Calculated properties

Calculations on a surface Mg atom (bonded to 5 O, and to F of the adsorbate; level with the adsorbate-free surface's top heavy atom) beside intact adsorbed XeF2 on bare MgO(100) (coverage 0.71 per nm²) with HSE06 ΔSCF on r²SCAN+rVV10 geometries (remark: its lab check passed, but had no case like this; at best metastable, as a reacted form is lower) yield a ΔBE(Mg 2p3/2) vs. the substrate peak of 0.61 eV.
With HSE06 ΔSCF on r²SCAN+rVV10 geometries, we obtain for a Mg atom (in C5H5Mg; bonded to 5 C, and to Si of the surface) of the adsorbed product of the step Si-H* + MgCp2 → Si-Mg(C5H5)* + CpH on H-terminated Si₀.₅Ge₀.₅(100)-(2×1) (one H per dimer atom) (areal coverage of 0.82 per square nanometer) (remark: not checked against measurements; one random arrangement of the alloy; the product may have lower forms) a Mg 2p3/2 XPS shift relative to Mg bonded to 10 C in magnesocene vapor of -1.33 eV.
With r²SCAN ΔSCF on r²SCAN+rVV10 geometries, we obtain for a Mg atom (in C5H5Mg; bonded to 5 C, and to 3 Ir of the surface) of reacted MgCp2 (split into C5H5Mg (on Ir) and C5H5 (on Ir)) on uncovered (111) face of iridium (areal coverage of 0.98 per square nanometer) (remark: not checked against measurements; other products may be lower) a core-level Mg 2p3/2 binding-energy shift (relative to Mg bonded to 10 C in gaseous MgCp2, after adding the adsorbate-free surface's work function) of -1.55 eV, an initial-state part of the Mg 2p3/2 shift (relative to Mg bonded to 10 C in gaseous MgCp2, after adding the adsorbate-free surface's work function) of 0.91 eV and a final-state (screening) part of the Mg 2p3/2 shift (relative to Mg bonded to 10 C in gaseous MgCp2, after adding the adsorbate-free surface's work function) of -2.46 eV.